First-principles data

| Crystal | Space group | Method | Result |
|---|---|---|---|
| orthorhombic Sr3AsN | Imma, No. 74 | r2SCAN+rVV10 | As 4s PDOS per atom integrated over occupied states 1.8; mean energy of the filled arsenic 4s states measured from the valence band edge -9.71 eV; As 4p PDOS per atom integrated over occupied states 4.9; mean energy of the filled arsenic 4p states measured from the valence band edge -1.68 eV; N 2p PDOS per atom integrated over occupied states 4.9; mean energy of the filled nitrogen 2p states measured from the valence band edge -1.06 eV |
| rhombohedral VCe3K4O8 | R-3m, No. 166 | r2SCAN+U | V 3d PDOS per atom integrated over occupied states 3.4; normalized first moment of the occupied V 3d projected density of states about EF -1.23 eV; O 2p PDOS per atom integrated over occupied states 4.9; normalized first moment of the occupied O 2p projected density of states about EF -3.78 eV |
| orthorhombic Al6Ga2Ni | Immm, No. 71 | DFT (r2SCAN) | Ni 3d PDOS per atom integrated over occupied states 8.9; normalized first moment of the occupied Ni 3d projected density of states about EF -3.02 eV; Ga 4s PDOS per atom integrated over occupied states 1.0; normalized first moment of the occupied Ga 4s projected density of states about EF -7.56 eV; Ga 4p PDOS per atom integrated over occupied states 2.6; normalized first moment of the occupied Ga 4p projected density of states about EF -3.84 eV |
| tetragonal AlAu4Mg5 | P4/mmm, No. 123 | DFT (r2SCAN) | Au 5d PDOS per atom integrated over occupied states 9.8; normalized first moment of the occupied Au 5d projected density of states about EF -5.10 eV; Al 3p PDOS per atom integrated over occupied states 3.0; normalized first moment of the occupied Al 3p projected density of states about EF -3.20 eV |
| PmRhTeO6 | P-31c | DFT (r2SCAN) | Pm 5d PDOS per atom integrated over occupied states 1.1; mean energy of the filled promethium 5d states measured from the valence band edge -4.33 eV; Rh 4d PDOS per atom integrated over occupied states 7.3; mean energy of the filled rhodium 4d states measured from the valence band edge -2.02 eV; Te 5s PDOS per atom integrated over occupied states 0.8; mean energy of the filled tellurium 5s states measured from the valence band edge -10.37 eV |
| triclinic C8H5BF3IO4 | P-1, No. 2 | r2SCAN+rVV10 | O 2p PDOS per atom integrated over occupied states 4.7; mean energy of the filled oxygen 2p states measured from the valence band edge -3.85 eV; I 5p PDOS per atom integrated over occupied states 3.8; mean energy of the filled iodine 5p states measured from the valence band edge -3.14 eV; F 2p PDOS per atom integrated over occupied states 5.1; mean energy of the filled fluorine 2p states measured from the valence band edge -5.90 eV |
| tetragonal Zn5Ag4Sc | P4/mmm, No. 123 | DFT (r2SCAN) | Sc 3d PDOS per atom integrated over occupied states 2.3; normalized first moment of the occupied Sc 3d projected density of states about EF -1.51 eV; Ag 4d PDOS per atom integrated over occupied states 9.9; normalized first moment of the occupied Ag 4d projected density of states about EF -5.36 eV; Zn 3d PDOS per atom integrated over occupied states 10; normalized first moment of the occupied Zn 3d projected density of states about EF -7.68 eV |
| rhombohedral ZrMgSc2 | R3m, No. 160 | DFT (r2SCAN) | Sc 3d PDOS per atom integrated over occupied states 1.9; normalized first moment of the occupied Sc 3d projected density of states about EF -1.04 eV; Zr 4d PDOS per atom integrated over occupied states 3.2; normalized first moment of the occupied Zr 4d projected density of states about EF -1.27 eV |
| monoclinic Rh6Ni2Mo | C2/m, No. 12 | DFT (r2SCAN) | Mo 4d PDOS per atom integrated over occupied states 5.1; normalized first moment of the occupied Mo 4d projected density of states about EF -3.32 eV; Ni 3d PDOS per atom integrated over occupied states 8.7; normalized first moment of the occupied Ni 3d projected density of states about EF -1.93 eV; Rh 4d PDOS per atom integrated over occupied states 8.2; normalized first moment of the occupied Rh 4d projected density of states about EF -3.09 eV |
| tetragonal Zn3AuLa4 | P4/mmm, No. 123 | DFT (r2SCAN) | La 5d PDOS per atom integrated over occupied states 2.5; normalized first moment of the occupied La 5d projected density of states about EF -1.71 eV; La 4f PDOS per atom integrated over occupied states 0.2; normalized first moment of the occupied La 4f projected density of states about EF -1.21 eV; Au 5d PDOS per atom integrated over occupied states 9.6; normalized first moment of the occupied Au 5d projected density of states about EF -4.91 eV |
| trigonal AuAgSr6 | P-31c, No. 163 | DFT (r2SCAN) | Ag 4d PDOS per atom integrated over occupied states 9.9; normalized first moment of the occupied Ag 4d projected density of states about EF -5.31 eV; Au 5d PDOS per atom integrated over occupied states 9.9; normalized first moment of the occupied Au 5d projected density of states about EF -5.00 eV |
| tetragonal Al2Au2Zr | P4/nmm, No. 129 | DFT (r2SCAN) | Zr 4d PDOS per atom integrated over occupied states 3.0; normalized first moment of the occupied Zr 4d projected density of states about EF -1.79 eV; Au 5d PDOS per atom integrated over occupied states 9.6; normalized first moment of the occupied Au 5d projected density of states about EF -5.80 eV; Al 3p PDOS per atom integrated over occupied states 2.5; normalized first moment of the occupied Al 3p projected density of states about EF -3.66 eV |
| monoclinic ordered SrIn0.5Al1.5 | Cm, No. 8 | DFT (r2SCAN) | In 5s PDOS per atom integrated over occupied states 1.2; normalized first moment of the occupied In 5s projected density of states about EF -6.13 eV; In 5p PDOS per atom integrated over occupied states 2.6; normalized first moment of the occupied In 5p projected density of states about EF -2.52 eV; Al 3p PDOS per atom integrated over occupied states 2.5; normalized first moment of the occupied Al 3p projected density of states about EF -2.56 eV |
| tetragonal InCuNb2 | P4/mmm, No. 123 | DFT (r2SCAN) | Nb 4d PDOS per atom integrated over occupied states 4.3; normalized first moment of the occupied Nb 4d projected density of states about EF -1.88 eV; Cu 3d PDOS per atom integrated over occupied states 9.7; normalized first moment of the occupied Cu 3d projected density of states about EF -3.05 eV; In 5s PDOS per atom integrated over occupied states 1.1; normalized first moment of the occupied In 5s projected density of states about EF -6.50 eV |
| BaCu4TiO(PO4)4 | P4/nmm | r2SCAN+U | P 3p PDOS per atom integrated over occupied states 1.0; mean energy of the filled phosphorus 3p states measured from the valence band edge -5.38 eV; O 2p PDOS per atom integrated over occupied states 5.1; mean energy of the filled oxygen 2p states measured from the valence band edge -3.07 eV |
| monoclinic Zr4MnTe8 | C2/m, No. 12 | r2SCAN+rVV10 | Mn 3d PDOS per atom integrated over occupied states 5.5; normalized first moment of the occupied Mn 3d projected density of states about EF -3.58 eV; Zr 4d PDOS per atom integrated over occupied states 3.0; normalized first moment of the occupied Zr 4d projected density of states about EF -2.93 eV; Te 5s PDOS per atom integrated over occupied states 1.8; normalized first moment of the occupied Te 5s projected density of states about EF -11.58 eV |
| monoclinic Ru2La3Si4 | C2/m, No. 12 | DFT (r2SCAN) | La 5d PDOS per atom integrated over occupied states 2.2; normalized first moment of the occupied La 5d projected density of states about EF -2.31 eV; La 4f PDOS per atom integrated over occupied states 0.2; normalized first moment of the occupied La 4f projected density of states about EF -1.63 eV; Ru 4d PDOS per atom integrated over occupied states 7.5; normalized first moment of the occupied Ru 4d projected density of states about EF -2.44 eV |
| tetragonal GaRh4Sr2As3 | P-4m2, No. 115 | DFT (r2SCAN) | As 4s PDOS per atom integrated over occupied states 1.6; normalized first moment of the occupied As 4s projected density of states about EF -11.90 eV; As 4p PDOS per atom integrated over occupied states 3.7; normalized first moment of the occupied As 4p projected density of states about EF -4.15 eV |
| Mg16GaAl12 | I-43m | DFT (r2SCAN) | Ga 4s PDOS per atom integrated over occupied states 1.6; normalized first moment of the occupied Ga 4s projected density of states about EF -4.85 eV; Ga 4p PDOS per atom integrated over occupied states 1.9; normalized first moment of the occupied Ga 4p projected density of states about EF -4.20 eV; Al 3p PDOS per atom integrated over occupied states 3.0; normalized first moment of the occupied Al 3p projected density of states about EF -3.27 eV |
| tetragonal BiNi2Ho5 | I4/mcm, No. 140 | DFT (r2SCAN) | Bi 6p PDOS per atom integrated over occupied states 3.8; normalized first moment of the occupied Bi 6p projected density of states about EF -3.11 eV |
| KUAu2Sb2 | P-3m1 | r2SCAN+rVV10 | K 3p PDOS per atom integrated over occupied states 6.0; normalized first moment of the occupied K 3p projected density of states about EF -14.73 eV; U 6d PDOS per atom integrated over occupied states 2.5; normalized first moment of the occupied U 6d projected density of states about EF -3.33 eV; U 5f PDOS per atom integrated over occupied states 3.1; normalized first moment of the occupied U 5f projected density of states about EF -0.54 eV |
| tetragonal Sn2ZnAgCa | I-4m2, No. 119 | DFT (r2SCAN) | Ag 4d PDOS per atom integrated over occupied states 9.8; normalized first moment of the occupied Ag 4d projected density of states about EF -5.43 eV; Zn 3d PDOS per atom integrated over occupied states 10; normalized first moment of the occupied Zn 3d projected density of states about EF -7.83 eV; Sn 5s PDOS per atom integrated over occupied states 1.6; normalized first moment of the occupied Sn 5s projected density of states about EF -7.90 eV |
| tetragonal Pd3BaAs | P4/nmm, No. 129 | DFT (r2SCAN) | Ba 5p PDOS per atom integrated over occupied states 6.0; normalized first moment of the occupied Ba 5p projected density of states about EF -13.15 eV; Pd 4d PDOS per atom integrated over occupied states 9.4; normalized first moment of the occupied Pd 4d projected density of states about EF -2.62 eV; As 4s PDOS per atom integrated over occupied states 1.6; normalized first moment of the occupied As 4s projected density of states about EF -11.53 eV |
| Ba2MgThS5 | Cmc21 | r2SCAN+rVV10 | Ba 5p PDOS per atom integrated over occupied states 6.0; mean energy of the filled barium 5p states measured from the valence band edge -11.56 eV; Th 6d PDOS per atom integrated over occupied states 2.3; Th 5f PDOS per atom integrated over occupied states 0.7; mean energy of the filled thorium 5f states measured from the valence band edge -1.10 eV; S 3p PDOS per atom integrated over occupied states 5.1 |
| rhombohedral Pt8Sr3Ge | R3m, No. 160 | DFT (r2SCAN) | Pt 5d PDOS per atom integrated over occupied states 9.1; normalized first moment of the occupied Pt 5d projected density of states about EF -3.15 eV; Ge 4s PDOS per atom integrated over occupied states 1.7; normalized first moment of the occupied Ge 4s projected density of states about EF -8.23 eV; Ge 4p PDOS per atom integrated over occupied states 2.6; normalized first moment of the occupied Ge 4p projected density of states about EF -3.70 eV |
| tetragonal W4Nb5 | I4/mmm, No. 139 | DFT (r2SCAN) | Nb 4d PDOS per atom integrated over occupied states 4.2; normalized first moment of the occupied Nb 4d projected density of states about EF -1.98 eV; W 5d PDOS per atom integrated over occupied states 4.9; normalized first moment of the occupied W 5d projected density of states about EF -2.13 eV |
| SrCdGeCl6 | P42nm | r2SCAN+rVV10 | Cd 4d PDOS per atom integrated over occupied states 10; mean energy of the filled cadmium 4d states measured from the valence band edge -7.34 eV; Ge 4s PDOS per atom integrated over occupied states 2.0; mean energy of the filled germanium 4s states measured from the valence band edge -5.41 eV; Ge 4p PDOS per atom integrated over occupied states 1.4; Cl 3p PDOS per atom integrated over occupied states 5.6 |
| RbPb2LaCl8 | Pmmm | r2SCAN+rVV10 | La 4f PDOS per atom integrated over occupied states 0.2; mean energy of the filled lanthanum 4f states measured from the valence band edge -1.16 eV; Cl 3p PDOS per atom integrated over occupied states 5.5; mean energy of the filled chlorine 3p states measured from the valence band edge -1.45 eV |
| orthorhombic SnGaPd4 | Pnma, No. 62 | DFT (r2SCAN) | Pd 4d PDOS per atom integrated over occupied states 9.4; normalized first moment of the occupied Pd 4d projected density of states about EF -2.91 eV; Ga 4s PDOS per atom integrated over occupied states 1.2; normalized first moment of the occupied Ga 4s projected density of states about EF -7.03 eV; Ga 4p PDOS per atom integrated over occupied states 2.1; normalized first moment of the occupied Ga 4p projected density of states about EF -3.66 eV |
| cubic ordered Ga0.875Al0.125As | F-43m, No. 216 | DFT (r2SCAN) | As 4p PDOS per atom integrated over occupied states 3.7; mean energy of the filled arsenic 4p states measured from the valence band edge -2.98 eV |
| KGdP4O12 | C2/c | DFT (r2SCAN) | P 3p PDOS per atom integrated over occupied states 1.1; mean energy of the filled phosphorus 3p states measured from the valence band edge -5.74 eV; O 2p PDOS per atom integrated over occupied states 5.0; mean energy of the filled oxygen 2p states measured from the valence band edge -2.86 eV |
| monoclinic InSr3Ge3 | C2/m, No. 12 | DFT (r2SCAN) | Ge 4p PDOS per atom integrated over occupied states 3.5; normalized first moment of the occupied Ge 4p projected density of states about EF -2.28 eV |